Calculated properties

1. Ca3Sn2GeTe6 (P1): r2SCAN cell volume per atom 32.3 Å³/atom
2. Pd4Au (Immm), (010)-plane biaxial strain: +1%: PBEsol cell volume per atom 15.1 Å³/atom